Calculated properties

According to HSE06, Zr3Hf4GeO16 [I-4m2] has a theoretical band gap in the presence of spin-orbit coupling of 5.65 eV, a mass density of 8.37 g cm⁻³ and an energy relative to competing phases of 47 meV per atom.